CoCu₂W (space group R3̄m) by PET-OMat-S (machine-learned potential) => elastic stiffness c11 249.0 GPa, elastic stiffness c12 220.6 GPa, elastic stiffness c13 97.11 GPa, elastic stiffness c33 298.9 GPa, elastic stiffness c44 63.08 GPa
Zn₄PbSe₂Te₃ (space group I4̄m2) by PET-OMat-S (machine-learned potential) => elastic stiffness c11 67.24 GPa, elastic stiffness c12 17.93 GPa, elastic stiffness c13 33.92 GPa, elastic stiffness c33 64.53 GPa, elastic stiffness c44 -188.7 GPa
Co₄Mn₃ (space group I4/mmm) by MEAM (force field) => elastic stiffness c11 176.6 GPa, elastic stiffness c12 189.0 GPa, elastic stiffness c13 171.1 GPa, elastic stiffness c33 199.0 GPa, elastic stiffness c44 95.15 GPa
Al₄CuRh₂ (space group I4/mmm) by DFT (PBEsol) (remark: doubtful: the cell is unstable against strain in DFT) => elastic stiffness c11 125.7 GPa, elastic stiffness c12 190.7 GPa, elastic stiffness c13 85.27 GPa, elastic stiffness c33 248.6 GPa, elastic stiffness c44 85.55 GPa
Cu2O (space group Fm-3m) by r2SCAN meta-GGA (remark: doubtful: the cell is unstable against strain in DFT) => elastic stiffness c11 170.9 GPa, elastic stiffness c12 122.5 GPa, elastic stiffness c44 -23.06 GPa
CuH (space group Fm-3m) by PET-OMat-S (machine-learned potential) => elastic stiffness c11 103.7 GPa, elastic stiffness c12 141.8 GPa, elastic stiffness c44 -23.34 GPa
PdMoTi₂ (space group P4/mmm) by r2SCAN meta-GGA (remark: doubtful: the k-mesh, or the interpolation on it, may be too coarse) => elastic stiffness c11 264.5 GPa, elastic stiffness c12 152.5 GPa
copper(II) metasilicate (space group R3̄) by DFT (PBEsol) (remark: doubtful: the cell is unstable against strain in DFT) => elastic stiffness c11 370.1 GPa, elastic stiffness c12 201.5 GPa, elastic stiffness c13 118.3 GPa, elastic stiffness c33 320.0 GPa, elastic stiffness c44 -69.25 GPa
Sc3MnPd4 (space group P4/mmm) by MACE-MPA-0 (machine-learned potential) => elastic stiffness c11 77.62 GPa, elastic stiffness c12 81.91 GPa, elastic stiffness c13 77.22 GPa, elastic stiffness c33 130.0 GPa, elastic stiffness c44 43.58 GPa
CaTiCl6 (space group R-3m) by DFT (PBEsol) => elastic stiffness c11 1.86 GPa, elastic stiffness c12 0.79 GPa, elastic stiffness c13 1.48 GPa, elastic stiffness c33 56.03 GPa, elastic stiffness c44 0.78 GPa
In₂CuAu (space group P6̄m2) by PET-OMat-S (machine-learned potential) => elastic stiffness c11 67.67 GPa, elastic stiffness c12 73.85 GPa, elastic stiffness c13 52.97 GPa, elastic stiffness c33 159.2 GPa, elastic stiffness c44 17.50 GPa
In₈Pd (space group I4/mmm) by SevenNet-l3i5 (machine-learned potential) (remark: doubtful: it relaxed to a cell whose proportions differ from the given one's by over 8%) => elastic stiffness c11 29.18 GPa, elastic stiffness c12 26.85 GPa, elastic stiffness c13 27.81 GPa, elastic stiffness c33 50.99 GPa, elastic stiffness c44 -0.88 GPa
Ti2Ag3 (space group I4/mmm) by PET-OMat-S (machine-learned potential) => elastic stiffness c11 102.5 GPa, elastic stiffness c12 117.9 GPa, elastic stiffness c13 94.72 GPa, elastic stiffness c33 141.1 GPa, elastic stiffness c44 58.93 GPa
MnNi7 (space group Im-3m) by DFT (PBEsol) (remark: doubtful: the cell is unstable against strain in DFT) => elastic stiffness c11 159.1 GPa, elastic stiffness c12 229.2 GPa, elastic stiffness c44 163.4 GPa
InCu₃AuPd (space group P3m1) by PET-OMat-S (machine-learned potential) => elastic stiffness c11 185.6 GPa, elastic stiffness c12 105.6 GPa, elastic stiffness c13 79.53 GPa, elastic stiffness c33 207.6 GPa, elastic stiffness c44 17.18 GPa
IrCoRuNb (space group F4̄3m) by r2SCAN meta-GGA (remark: doubtful: the cell is unstable against strain in DFT) => elastic stiffness c11 223.8 GPa, elastic stiffness c12 251.1 GPa, elastic stiffness c44 118.4 GPa
InMnZr₂ (space group P4/mmm) by vdW-DF2 => elastic stiffness c11 183.0 GPa, elastic stiffness c12 50.48 GPa, elastic stiffness c13 74.71 GPa, elastic stiffness c33 95.85 GPa, Poisson's ratio νH in the Hill approximation 0.332, longitudinal wave velocity of the polycrystalline aggregate 4.434 km s⁻¹
CdAgSbS₄ (space group I4̄), constrained to the AgCdPS₄ lattice by PET-OMat-S+D3(BJ) (machine-learned potential) => elastic stiffness c11 45.19 GPa, elastic stiffness c12 25.35 GPa, elastic stiffness c13 37.70 GPa, elastic stiffness c33 39.81 GPa, elastic stiffness c44 15.44 GPa
MgBa₂Sb₂ (space group P3̄m1) by DFT (PBEsol) (remark: doubtful: the cell is unstable against strain in DFT) => elastic stiffness c11 29.53 GPa, elastic stiffness c12 35.73 GPa, elastic stiffness c13 14.72 GPa, elastic stiffness c33 56.94 GPa, elastic stiffness c44 12.10 GPa
Ga₂Ir₃Zr (space group P4/mmm), 5 GPa by DFT (PBEsol) (remark: doubtful) => elastic stiffness c11 387.2 GPa, elastic stiffness c12 175.7 GPa
Cs2LiGaF6 (space group Fm-3m) by DFT (PBEsol) (remark: doubtful: the cell is unstable against strain in DFT) => elastic stiffness c11 33.40 GPa, elastic stiffness c12 45.23 GPa, elastic stiffness c44 32.57 GPa
Ga₄Fe₃Mn (space group P4/mmm) by MACE-MPA-0 (machine-learned potential) => elastic stiffness c11 98.40 GPa, elastic stiffness c12 111.8 GPa, elastic stiffness c13 105.2 GPa, elastic stiffness c33 158.2 GPa, elastic stiffness c44 82.08 GPa
Pt₂W₃ (space group P6₃/mmc) by SevenNet-0 (machine-learned potential) (remark: doubtful: the cell is unstable against strain in DFT) => elastic stiffness c11 232.3 GPa, elastic stiffness c12 282.6 GPa, elastic stiffness c13 258.9 GPa, elastic stiffness c33 378.4 GPa, elastic stiffness c44 78.51 GPa
Zn₂Hg₂Pd (space group R3̄m) by PET-OMat-S (machine-learned potential) => elastic stiffness c11 115.1 GPa, elastic stiffness c12 81.71 GPa, elastic stiffness c13 53.55 GPa, elastic stiffness c33 53.56 GPa, elastic stiffness c44 -2.55 GPa